{"formula": "LiBiO3", "sg": "R-3c", "xc": "PBE0@PBE", "calculated Eg [eV]": 2.19, "measured": "LiBiO3 (Pccn): optical gap = 1.63 eV (diffuse reflectance)"}
{"formula": "In4Al2P5Sb", "sg": "Cm", "xc": "r2SCAN0", "calculated Eg [eV]": 1.75}